Simulation summary

Within r²SCAN+rVV10, an unsupported (100) thin film of brookite-phase TiO2 with 6 cation layers (orientation given for a 9.2 × 5.4 × 5.1 Å bulk cell, each surface carrying 1 adsorbed HCl per 28 Å²) (remark: not checked against measurements) is found to have a surface stress component parallel to the 5.12 Å lattice vector (positive = tensile) of -3.53 N/m, a surface stress component perpendicular to the 5.12 Å axis (positive in tension) of -2.16 N/m and a shear surface stress abs(f12) (axis 1 along the 5.12 Å lattice vector) of 0.00 N/m. The Li_In defect in zinc blende InAs was studied in DD-RSH-CAM + a hydrogenic model with r²SCAN's band mass (remark: spin-orbit coupling matters here, and is left out; this method missed its lab check), where its (0/-) thermodynamic transition level above the valence band edge equals 0.02 eV, its (0/-) thermodynamic transition level below the conduction band edge equals 0.51 eV, its (-/2-) thermodynamic transition level above the valence band edge equals 0.09 eV and its (-/2-) thermodynamic transition level below the conduction band edge equals 0.44 eV. Within detailed balance with unit sticking on RPBE//rev-vdW-DF2, SiH2I2 on the Si/Ti-terminated C54 TiSi2(131) surface (a < b < c setting) (remark: the same calculation in rev-vdW-DF2 missed its lab check on binding energies; an adsorbate has partly split; some starts fell apart, so it may be short-lived) is found to have a common logarithm of the desorption rate coefficient k_des in s⁻¹ at 200 °C of 7.2, a common logarithm of the desorption rate coefficient k_des in s⁻¹ at 300 °C of 8.8 and a common logarithm of the desorption rate coefficient k_des in s⁻¹ at 400 °C of 10.0. Within r²SCAN, an In atom (bonded to 5 O at 1.99 to 2.51 Å) in a-InGaZnO (In:Ga:Zn = 3:1:1) (non-defective cell, melt-quench realization 3) (remark: such values missed their lab check, which had only other elements; a learned potential made the glass) is found to have a QCC C_Q for In-115 of -395 MHz and an asymmetry ηQ of the quadrupole coupling tensor of 0.38. A full inhibitor layer of pivalic acid (bound by tBuCOOH + OH* → C5H9O2* + H2O) on SiOCH model surface of methylated a-SiO2 (2.8 Si-CH3/nm², 1.4 OH/nm²) (A = 1.45 nm², θ = 0.7 molecules nm⁻²) was studied in r²SCAN+rVV10 (remark: another form might fill its gaps; one patch of a glass that a learned potential made; the slab may have a lower form; this layer may not form), where its average oxygen–silicon distance for the bonds that attach the adsorbate to the surface equals 1.66 Å, its mean Bader (QTAIM) charge of a molecule's largest adsorbed fragment equals -0.84 e and its difference in cell dipole moment, inhibited minus uninhibited surface (positive if its positive end points outward) equals 0.30 e Å. The H_i defect in ZrSiO4 (space group I41/amd, #141) (in the lowest-energy configuration along its migration path) was studied in r²SCAN (remark: not checked against measurements), where its charge-state +1 relaxation volume, Fermi level pinned to the valence band edge equals 1.9 Å3 and its V_rel (q = +1, EF = CBM) equals 6.3 Å3. Within RPBE//r²SCAN+rVV10, a rearranged form of bare monoclinic HfO2(001), after adsorbing 8.5 HBr per nm² (1.05 nm² cell) (remark: a rebuilt layer, which a real surface needn't reach) is found to have a surface-modification-induced change in vacuum level relative to the electrostatic potential at the slab center of 0.73 eV. the aqueous reaction Si(NHSiH3)(OH)2-NHSiH3 + OH⁻ (Si–N scission, SiN_x cluster model) (extra explicit waters: 3, etchant: 1 M, mechanism: associative) was studied in PBE0-D3(BJ)/SMD//B3LYP-D4 (remark: this method missed its lab check; ωB97M-V's Si-N barriers are far below those from measured etch rates), where its ΔG‡ at 25 °C (maximum rise in G from the reactants or any prior minimum) equals 70.2 kJ/mol and its log10 of the Eyring rate constant per bond (s⁻¹) at 25 °C and 1 M etchant equals 0.5. the dissociation of adsorbed CH3CH2CH2CH3 into adsorbed CH3CH2CH2CH2 and H on the Al/Rh-terminated RhAl(110) surface was studied in optB88-vdW//rev-vdW-DF2 (remark: not checked against measurements), where its reaction energy with each species adsorbed separately equals 0.38 eV. A Ga atom (bonded to 5 O; 2.53 Å from the defect) at interstitial H (charge +1; as a hydroxyl; nearest metals Ga at 2.2 Å, Ga at 2.5 Å, Ga at 2.7 Å, In at 2.8 Å and Ga at 3.3 Å) in a-InGaZnO (In:Ga:Zn = 2:2:1) was studied in r²SCAN (remark: not checked against measurements; a learned potential made the glass; without the cell's charged background, about 0.2 eV higher per unit of positive charge; with the core hole its sign may differ), where its Ga 1s binding energy shift without final-state effects, relative to the Ga average in the defect-free film equals 0.00 eV and its Ga 1s binding energy shift without final-state effects, relative to the same atom in the absence of the defect equals 0.08 eV. Within HSE06 on r²SCAN geometries, a Ga atom (with a share of the trapped electrons; neighbours O at 1.82, 1.95 and 1.95 Å; nearest metal Zn at 2.81 Å; 1.39 Å from the defect) at an O vacancy (charge 0; the missing O was bonded to 2 In, 1 Ga and 1 Zn; nearest metals Ga at 1.4 Å, In at 2.0 Å, Zn at 2.5 Å, In at 2.7 Å and Zn at 3.2 Å) in am-InGaZnO4 (remark: such values missed their lab check; a learned potential made the glass) is found to have a ⁷¹Ga quadrupole coupling constant (C_Q) of -21.1 MHz and an asymmetry ηQ of the quadrupole coupling tensor of 0.18. Within r²SCAN, a Zn atom (neighbours O at 1.90, 1.90, 2.04 and 2.19 Å; nearest metal Ga at 2.82 Å; 2.99 Å from the defect) at interstitial H (charge +1; as a hydroxyl; nearest metals Zn at 2.5 Å, Zn at 2.5 Å, In at 2.7 Å, Ga at 2.9 Å and Zn at 3.0 Å) in a-InGaZnO (In:Ga:Zn = 1:3:6) (remark: not checked against measurements; a learned potential made the glass; the structure isn't a minimum in HSE06; without the cell's charged background, about 0.2 eV higher per unit of positive charge; with the core hole its sign may differ) is found to have a Zn 1s binding energy shift without final-state effects, relative to the Zn average in the defect-free film of 0.39 eV and a Zn 1s binding energy shift without final-state effects, relative to the same atom in the absence of the defect of 0.36 eV. a perovskite superlattice with SrTiO3 and BaTiO3 layered parallel to the (001) plane (2 and 2 cation planes in turn, stress-free, space group Cm, pseudocubic axes a ≤ b) was studied in GGA-PBEsol (remark: not checked against measurements; its symmetry isn't settled), where its lattice parameter a equals 3.939 Å, its cell length b equals 3.939 Å, its unit-cell dimension c equals 3.946 Å, its cell volume divided by the number of formula units equals 61.24 Å3, its mean interoctahedral B–X–B bond angle equals 173.7 degrees and its max. cell-angle deviation from 90° equals 0.1 degrees. Within r²SCAN+rVV10, the etch step HBr(g) → Br (on 1 Pt) + H (on 1 O) (HBr splitting its H-Br bond, starting over Pt and O) on Pt(111), with a quarter layer of O in fcc hollows (2×2) (1.07 nm² surface cell) (remark: its electronic state is in doubt) is found to have a zero-point energy change upon adsorption prior to reaction of 0.04 eV and a ZPVE correction to ΔE_rxn (product relative to separated reactants) of 0.15 eV. The reaction H2(g) + CH3* → H* + CH4(g) (exchange with a surface group; the molecule's H atom bonds to the surface group's C atom, and the rest of the molecule stays on the surface) at a surface Ga atom on otherwise clean GaN(10-10) (a neighbouring N bears H, 1.32 nm² cell) was studied in ωB97M-V//r²SCAN+rVV10 (remark: not checked against measurements), where its reactant adsorption energy (negative if bound) equals -0.18 eV, its reaction energy ΔE, separated reactants → separated products equals 0.39 eV, its ΔE_rxn from the separated reactants to the adsorbed products, prior to desorption equals 0.05 eV and its desorption energy of the gas-phase product equals 0.34 eV. MoF6 adsorbed on a full inhibitor layer of acetylacetone (enol) (bound by Hacac → C5H7O2* + ½ H2; 3.4 per nm²), less one molecule per cell, on clean TiN(100) (1.78 nm² supercell) was studied in transition-state theory on rev-vdW-DF2//r²SCAN+rVV10 (remark: not checked against measurements; with estimated vibrations), where its Arrhenius activation energy of molecular desorption at 400 °C equals 3.14 eV, its lg(k_des/s⁻¹), molecular desorption, T = 250 °C equals -12.5, its lg(k_des/s⁻¹), molecular desorption, T = 400 °C equals -5.8 and its lg(k_des/s⁻¹), molecular desorption, T = 550 °C equals -1.5. Within RPBE on rescaled PBEsol geometries, Rh(112) surface (space group Fm-3m, #225) (unreconstructed (111) vicinal) (remark: not checked against measurements) is found to have a work function φ of 4.68 eV. When Rh (Fm-3m) is measured, the work function is 4.7 eV. the reaction [Mg(OH)2(H2O)4] (distorted octahedral, S = 0) → [Mg(OH)2(H2O)3] (trigonal bipyramidal, S = 0) in water (water in the balanced reaction taken as liquid) was studied in LC-ωPBE-D3(BJ)/SMD//B3LYP-D4 with no outer waters (remark: not checked against measurements), where its standard Gibbs energy difference (products − reactants) at 25 °C equals -17.3 kJ/mol. Cu on C's site in 4H-SiC (space group P63mc) (on the 2a site with 4 Si neighbours at a mean 1.89 Å) was studied in HSE06 (remark: this method missed its lab check on levels), where its zero-phonon energy for hole capture at a centre of charge 0 equals 1.80 eV, its reorganization energy for hole capture by the q = 0 defect equals 0.46 eV, its average phonon energy for hole capture in charge state 0 equals 69 meV, its Huang–Rhys factor (lower bound) for hole capture in the 0 charge state equals 6.7, its classical activation barrier to radiationless hole capture at a centre of charge 0 equals 0.96 eV and its photoluminescence peak energy for radiative recombination of a valence-band hole with the defect in charge state 0 equals 1.34 eV. an unsupported (101) nanosheet comprising 4 cationic layers of orthorhombic Pca21-ZrO2 (polar axis ∥ c, H2O adsorbed on both sides (3 per side per 37 Å² cell), the positive side losing 1 H⁺ per cell to the negative side) was studied in r²SCAN+rVV10 (remark: not checked against measurements), where its eff. coordination no., cation layer 1 from the positive-polarization side equals 6.0, its eff. coordination no., cation layer 2 from the positive-polarization side equals 7.0, its eff. coordination no., cation layer 3 from the positive-polarization side equals 6.9 and its eff. coordination no., cation layer 4 from the positive-polarization side equals 6.5. Within ωB97M-V/SMD//B3LYP-D4, the cleavage of the Si–H bond in the Si(GeH3)(OH)2–H cluster model of SiGe by HF2⁻ in aqueous solution (extra explicit waters: 3, etchant: 1 M, mechanism: associative) (remark: this method missed its lab check) is found to have a ΔG‡ at 25 °C (maximum rise in G from the reactants or any prior minimum) of 54.2 kJ/mol, a log10 of the Eyring rate constant per bond (s⁻¹) at 25 °C and 1 M etchant of 3.3 and a decimal logarithm of the second-order Eyring rate coefficient per bond in dm³ mol⁻¹ s⁻¹ at 25 °C and infinite dilution of 3.3. Within ωB97X-D3(BJ), gaseous SnOF2⁺ (doublet, cation of: difluorooxotin) is found to have a harmonic wave number ν̃ of vibration 1 of 6 in order of increasing energy of 126 cm-1, a harmonic wave number ν̃ of vibration 2 of 6 in order of increasing energy of 153 cm-1, a harmonic wave number ν̃ of vibration 3 of 6 in order of increasing energy of 154 cm-1, a harmonic wave number ν̃ of vibration 4 of 6 in order of increasing energy of 671 cm-1, a harmonic wave number ν̃ of vibration 5 of 6 in order of increasing energy of 744 cm-1 and a harmonic wave number ν̃ of vibration 6 of 6 in order of increasing energy of 755 cm-1. Within r²SCAN-D4/SMD//B3LYP-D4, aqueous B-N scission with the HF/H3O⁺ pair as the etchant (B(OH)2-NHSiH3 cluster for SiBN) (associative reaction path, 1 M etchant as a preformed complex, 3 added explicit waters) (remark: this method missed its lab check) is found to have a relative Gibbs energy of the pre-reactive complex (25 °C, separated reactants as zero) of 29.8 kJ/mol, an activation free energy ΔG‡ from the isolated reactants to TS1 at 25 °C (H transfer with formation of the B-F bond) of 36.9 kJ/mol, a G(adduct intermediate) − G(separated reactants) at 25 °C of -15.4 kJ/mol, a ΔG of TS2 vs. separated reactants (B–N cleavage, 25 °C) of 11.5 kJ/mol and a ΔGPC relative to isolated reactants (T = 25 °C) of -29.9 kJ/mol. the reaction C2H2* → CHC* + H* on Si-terminated tetragonal WSi2(112) was studied in RPBE//rev-vdW-DF2 (remark: not checked against measurements), where its reaction energy with each species adsorbed separately equals -0.39 eV. Pca2_1 ZrO2:Si (6.25% of cation sites) with the dopants placed in successive adjacent cation planes perpendicular to the polar phase's c axis (zero stress, Zr30Si2O64 supercell, lowest-energy unconstrained polarization switching path found for 32 formula units) was studied in r²SCAN+rVV10, where its V‡ per cation site equals 33.87 Å3 and its calculated band gap (at the transition state) equals 4.23 eV. The reaction Zr-O + H2O → Zr-OH + H-O of one molecule with one Zr-O bond in Zr2Al2O7 in non-crystalline form (for cleavage of one typical Zr–O bond of length 2.28 Å, Zr center bound to 8 O, departing O bound to 2 Al and 2 Zr, angles at O of 99°, 102° and 135° to the bond) was studied in PBE0-D3(BJ) on r²SCAN+rVV10 geometries (remark: not checked against measurements; a learned potential made the glass; other bonds change too; the search is unsure in glasses with a metal), where its pre-reactive complex energy relative to the separated reactants (free molecule and empty glass) equals 1.81 eV. the gas-phase dissociation Fe(CO)3 → Fe(CO)2 + CO was studied in PBE0-D3(BJ)//ωB97X-D3(BJ) (remark: not checked against measurements), where its dissociation energy at 0 K equals 1.50 eV. Within PBEsol ΔSCF on r²SCAN+rVV10 geometries, a surface Si atom (bonded to H and 2 Si, and to C of the adsorbate; 1.6 Å below the adsorbate-free surface's top heavy atom) beside reacted acetylacetone (enol) (inserted into a surface Si-Si bond) on NH2- and H-passivated Si(100)-2×1 (one of each per dimer, NH2 lining one side of the row and H the other) (surface coverage 0.85 nm⁻²) (remark: other products may be lower) is found to have a BE(Si 2p3/2) relative to E_vac of the surface prior to adsorption (single-line experimental calibration) of 103.85 eV and a ΔEB(Si 2p3/2) relative to the substrate line of 0.46 eV. Within harmonic transition-state theory on rev-vdW-DF2, the reaction MoO2Br2* → MoOBr2* + O* on Mo(110) precovered with 10.7 H per nm² (1.12 nm² cell) (remark: this method missed its lab check on clean surfaces' barriers; the layer rearranges into a higher form than its reference, and a lower one may exist; may be too fast, as any rise to the separated fragments isn't counted) is found to have a log10 of the unblocked reaction probability per gas-surface encounter at 300 °C (no blocking by the layer) of 0.0. an O vacancy near the a-HfO2/monolayer-WSe2 interface (2.0 Å into the amorphous HfO2 from interface 1, total charge 0, reaction: the O vacancy + H2 → 2 H on its cations) was studied in r²SCAN+rVV10 (remark: one path at one site in one model; the start was held apart, and is no minimum; the H2 is bound to the site; not checked against measurements), where its energy of the initial state with respect to the neutral site plus free H2 equals -0.16 eV. a silicon dangling bond with back bonds to two silicon atoms and one oxygen atom near the interface of HfO2/nitrided SiO2 on (001) silicon (d = 0.4 Å into Si, interface 1: upper Si(001)/SiO2) was studied in HSE06 (remark: one site in one model; this method failed its lab check), where its Fermi energy relative to the Si VBM at which charge states +1 and 0 are equally stable equals 0.29 eV and its Fermi energy relative to the Si VBM at which charge states 0 and -1 are equally stable equals 1.11 eV. Within ωB97X-D3(BJ), gaseous Al(EtCp)Cl2 is found to have an electric dipole moment of 4.37 D.